First-principles data

Within transition-state theory on optB88-vdW//r²SCAN+rVV10, HfI4 adsorbed on a full inhibitor layer of butanal (bound by butanal → C4H8O*; 0.9 per nm²) on amorphous Si$_{3}$N$_{4}$, surface groups: 4.3 NH$_{2}$/nm² + 4.3 NH/nm² (1.16 nm² periodic slab, gas held at 10 Pa) (remark: not checked against measurements; one patch of a glass that a learned potential made; the slab has a lower form; with estimated vibrations) is found to have a log10 of the equilibrium fractional coverage by the intact molecule at 250 °C, ignoring reactions of 0.0.

the gas-phase dissociative ionization e⁻ + W(NtBu)2(NMe2)2 → W(NtBu)(NMe2)2 + NtBu⁺ (rearranged) + 2 e⁻ was studied in ωB97M-V//ωB97X-D3(BJ) (remark: not checked against measurements), where its E$_{th}$ (thermochemical, 0 K) equals 11.30 eV.

the aqueous reaction with reactants H$_{2}$O and SiH(OH)(AsH$_{2}$)(SiH$_{3}$) and products Si(OH)$_{2}$(AsH$_{2}$)(SiH$_{3}$) and H$_{2}$ (1 molar in pure water, molecules treated as undissociated, explicit solvent omitted) was studied in PBE0-D3(BJ)/SMD//B3LYP-D4 (remark: checked against only a few measurements), where its ΔG at 25 °C equals -70.4 kJ/mol.

oxygen vacancy (V_O) in amorphous indium gallium zinc oxide with In:Ga:Zn = 1:1:4 (realization no. 1 of the 156-atom cell, electron chemical potential at the CBM, atomic reference ½O$_{2}$) was studied in DD-PBE0 (remark: a learned potential made the glass; not checked against measurements), where its E$_{f}$ + E$_{m}$ (lowest formation energy, long-range migration barrier), q = +2 equals 4.70 eV.

the (11$\bar{2}$1) twin boundary of MoP with the WC structure was studied in r²SCAN + Landauer transport (remark: this method missed its lab check on pure metals' clean boundaries), where its resistance-area product equals 1.11 fΩ m², its electron reflection coefficient R (mean) equals 41.8 % and its area-normalized Landauer conductance equals 0.3759 ×10¹⁵ S/m².

N on O's site next to P on Si's site in α-quartz SiO2 (P3221) (charge 0, atom: P with 1 N at 1.52 Å and 3 O at 1.57 to 1.58 Å, part of the defect) was studied in r²SCAN ΔSCF (remark: such values missed their lab check, which had only other elements), where its P 2p core-level binding energy shift relative to substitutional P on the Si site in charge state +1 equals -2.72 eV, its initial-state contribution to the P 2p core-level shift relative to substitutional P on the Si site in charge state +1 equals -2.49 eV and its final-state component of the P 2p CLS (vs. P_Si with q = +1) equals -0.23 eV.

Within transition-state theory on optB88-vdW//r²SCAN+rVV10, MoOCl4 adsorbed on a full inhibitor layer of bis(dimethylamino)dimethylsilane (bound by SiMe2(NMe2)2 + H* → SiC4H12N* + C2H7N; 1.8 per nm²), less one molecule per cell, on amorphous Al$_{2}$O$_{3}$ surface with an OH density of 7.2 nm⁻² (1.11 nm² periodic slab, gas held at 10 Pa) (remark: not checked against measurements; one patch of a glass that a learned potential made; the slab has a lower form; with estimated vibrations) is found to have a log10 of the equilibrium fractional coverage by the intact molecule at 400 °C, ignoring reactions of -6.0.

Within LAK on r²SCAN geometries, the 24 Zn atoms in InGaZnO$_{4}$ with an amorphous structure (quenched sample no. 1, free of defects) (remark: such values missed their lab check; a learned potential made the glass) is found to have an average magnitude of the ⁶⁷Zn quadrupole coupling constant C_Q over all Zn atoms of 22.7 MHz, a mean zinc-67 quadrupolar coupling magnitude C_Q for the 17 atoms with 4 oxygen nearest neighbours of 22.3 MHz and a mean zinc-67 quadrupolar coupling magnitude C_Q for the 6 atoms with 5 oxygen nearest neighbours of 19.1 MHz.

Within ωB97M-V//ωB97X-D3(BJ), gaseous CdI (name: cadmium monoiodide) is found to have a contribution of cadmium 5s atomic orbitals to the molecular orbital holding the excess electron in the relaxed anion of 55 %, a contribution of iodine 5p atomic orbitals to the molecular orbital holding the excess electron in the relaxed anion of 38 %, a contribution from outside the free atoms' occupied shells to the extra electron's orbital in the optimised anion of 5 % and a root-mean-square radius of the excess electron's orbital at the optimized anion geometry of 2.5 Å.

interstitial B at the Σ5 (210)[001] symmetric tilt grain boundary in fluorite NiSi2 (one solute atom per 1.30 nm²) was studied in RPBE (remark: not checked against measurements), where its minimum segregation energy over all sites, referenced to an interstitial site in bulk NiSi$_{2}$ (negative = attractive) equals -3.11 eV.

Within ωB97M-V//ωB97X-D3(BJ), the gas-phase dissociative ionization e⁻ + Ir(Me-amd)(CO) → Ir(Me-amd)⁺ + CO + 2 e⁻ (Me-amd: N,N'-dimethylacetamidinato) (remark: not checked against measurements; far from the other functionals) is found to have an E$_{th}$ (thermochemical, 0 K) of 9.01 eV.

the CNH$_{2}$ adsorbate on the Si/Ti-terminated Ti$_{5}$Si$_{3}$(0001) facet was studied in rev-vdW-DF2 (remark: the program warned about an electronic state), where its shortest interfacial C–Ti bond, adsorbate C to surface Ti equals 1.98 Å, its shortest interfacial N–Ti bond, adsorbate N to surface Ti equals 2.19 Å, its internal C-N bond length of the adsorbate equals 1.42 Å and its internal N-H bond length of the adsorbate equals 1.02 Å.

Within PBE0-D3(BJ) on r²SCAN+rVV10 geometries, the reaction Si-C + HF → Si-F + H-C of one molecule with one Si-C bond in amorphous SiOCN with 11% H (modelled as Si40O40N18C10H14) (at one 1.88 Å bond picked as typical, with the attacked Si bonded to 2 O, 1 N and 1 C, and the leaving C to 2 H and 2 Si at angles of 106°, 106° and 129° to the bond) (remark: not checked against measurements; the glass is a bond-switching model) is found to have a ΔE(free molecule + empty glass → pre-reaction complex) of -0.30 eV.

The reaction RuO4 → RuO3* + O* at a full inhibitor layer of butylphosphonic acid (bound by BuPO3H2 → PC4H10O3* + ½ H2; 5.7 per nm²), less one molecule per cell, on bare Ru(0001) slab (1.57 nm² periodic slab, gas held at 10 Pa) was studied in transition-state theory on r²SCAN+rVV10 (remark: not checked against measurements; from a constrained structure, not a true saddle; other bonds change too; the adsorbed precursor is ionized, so this holds only at about one per cell; the rate leaves out the wait in a deeper state, so may be far too fast; the reference layer relaxed to a lower form; the top may be a constrained point on the way into the layer; with estimated vibrations), where its log₁₀ of the Arrhenius prefactor for the surface reaction starting from the adsorbed state, in s⁻¹, at 250 °C equals 11.7 and its log10(k/s⁻¹) from the adsorbed state at 250 °C equals 11.9.

The reaction H* + H* → H2(g) (recombinative desorption) at neighbouring atoms of two dimers in one row (Ge-H and Ge-H) on otherwise clean Ge(001)-2×1 in which one P atom replaces the first atom's dimer partner (A = 2.56 nm² per surface cell) was studied in transition-state theory on RPBE//r²SCAN+rVV10 (remark: r2SCAN+rVV10 missed its lab check on barriers), where its log10[k(300 °C)/s⁻¹] equals 1.7, its log10[k(400 °C)/s⁻¹] equals 3.4 and its log10[k(500 °C)/s⁻¹] equals 4.7.

Gd-substituted Ga$_{0.75}$Sc$_{0.25}$N in the layered hexagonal phase, kept flat, with Gd at 4.17% cation-site occupancy (zero stress, one Ga$_{34}$Sc$_{12}$Gd$_{2}$N$_{48}$ special quasirandom structure (SQS)) was studied in HSE06 on r²SCAN+rVV10 geometries (remark: not checked against measurements; 4f levels left out), where its valence-band maximum relative to that of the wurtzite phase, aligned at the anions equals 0.85 eV and its CBO with respect to the wurtzite phase (anion-aligned, positive if higher than in wurtzite) equals -0.14 eV.

An O atom (bonded to 1 In and 2 Ga; 3.41 Å from the defect) at an O vacancy (charge 0; the missing O was bonded to 3 In; nearest metals In at 1.7 Å, In at 1.9 Å, In at 2.6 Å, Ga at 3.4 Å and Ga at 3.5 Å) in amorphous In-Ga oxide (In:Ga = 1:1) was studied in r2SCAN (remark: such values missed their lab check; a learned potential made the glass), where its ¹⁷O quadrupolar coupling constant C_Q equals 5.28 MHz and its electric-field-gradient (EFG) asymmetry η equals 0.37.

Within harmonic transition-state theory on optB88-vdW//rev-vdW-DF2, the elementary step Zn(C$_{2}$H$_{5}$)Cl* + * → Zn(C$_{2}$H$_{5}$)* + Cl* on Ni(111) (remark: the same calculation in rev-vdW-DF2 missed its lab check on barriers; no saddle, as the path falls straight to the products; a reactant or product has no intact minimum) is found to have a log10 of the backward rate constant in site⁻¹ s⁻¹ at 300 °C and unit coverages of 9.7.

hydrogen at a coherent Σ3 (111)[1$\bar{1}$0] twin boundary in face-centered cubic rhodium (interstitial solute, N/A = 3.2 nm⁻²) was studied in r²SCAN + Landauer transport (remark: this method missed its lab check on pure metals' clean boundaries; the solute hardly binds there; the solute's site lies off the boundary plane; may not be converged), where its solute contribution to the specific grain boundary resistance equals 0.0113 fΩ m², its resistance-area product equals 0.0850 fΩ m², its electron reflection coefficient R (mean) equals 15.8 % and its area-normalized Landauer conductance equals 1.862 ×10¹⁵ S/m².

An In atom (bonded to 5 O; to 6 O without the defect; 2.76 Å from the defect) at interstitial H (charge -1; as H on metal; nearest metals Zn at 1.9 Å, In at 1.9 Å, Ga at 2.6 Å, In at 2.8 Å and Zn at 2.8 Å) in amorphous In-Ga-Zn oxide (In:Ga:Zn = 1:3:2) was studied in HSE06 on r²SCAN geometries (remark: such values missed their lab check, which had only other elements; a learned potential made the glass; usually not the lowest form at this charge; includes a lasting rearrangement of the glass), where its QCC C_Q for In-115 equals 191 MHz.

an Sc atom dissolved interstitially in amorphous Al$_{2}$O$_{3}$ (charge state q = 0, lowest-energy site per supercell, averaged over supercells) was studied in HSE06 on r²SCAN geometries (remark: not checked against measurements; a learned potential made the glass; charge or spin leaves the guest in some cells; an electronic state is unsure; the glass settled further in some cells), where its solution energy relative to an isolated Sc atom equals -2.65 eV.

Within r²SCAN+rVV10, the reaction Cl* + SiMe3* → SiMe3Cl (ligand's removal by a reducing agent's fragment; following SiMe3Cl → SiMe3* + Cl*; the grafted Si is bonded to one Ir of the surface) on bare Ir(111) (1.02 nm² cell) (remark: not checked against measurements) is found to have an E$_{rxn}$ to fully separated products of 1.45 eV, a ΔE$_{rxn}$ (adsorbed products, before desorption) of 0.69 eV and an E$_{des}$ of the gaseous product of 0.76 eV.

the intermediate structure of parallel bilayer WS$_{2}$ halfway between the AbA BcB and AbA CaC configurations (P$_{⊥}$ = 0.5 GPa, sites bottom → top, anions uppercase) was studied in LDA (remark: not checked against measurements), where its total energy (enthalpy under pressure) referenced to AbA BcB stacking equals 21.31 meV per unit cell and its interlayer gap Δz between the interfacial atomic planes equals 3.013 Å.

Within TASK, H_i near the SiO$_{2}$/4H-SiC interface, polar (0001) and (000-1) faces (1.2 Å into the amorphous SiO2 from interface 1, the Si face, (0001), of 4H-SiC against SiO2, bonded to 1 C at charge +2, bonded to 1 Si at charge -1) (remark: one site in one model; includes a wider rearrangement of the stack; the same calculation in HSE06 missed its lab check) is found to have a U_eff = E(q+1) + E(q−1) − 2E(q) at q = +1 of 1.94 eV and a U_eff = E(q+1) + E(q−1) − 2E(q) at q = 0 of 0.97 eV.